First-principles data

1. TiNiGeSi (Pmn2₁, no. 31): LDA electronic density of states near the Fermi level (within about 0.2 eV) 0.339 states/eV per atom